Simulation summary

We ran r2SCAN+rVV10 on non-crystalline 48.2ZrO₂–20.5Bi₂O₃–31.3TeO₂ (mol%) (remark: a learned potential made the glass; this method failed its lab check; its conductivities tend to be low) and found that its Allen-Feldman thermal conductivity at 300 K is 0.570 W/(m K) and its thermal diffusivity at 300 K is 0.274 mm²/s.
When non-crystalline 26.4Ta₂O₅–24Nb₂O₅–40TiO₂–9.6Ga₂O₃ (mol%) is calculated with r2SCAN+rVV10 (remark: a learned potential made the glass; this method failed its lab check; its conductivities tend to be low), the Allen-Feldman thermal conductivity at 300 K is 0.739 W/(m K) and the thermal diffusivity at 300 K is 0.334 mm²/s.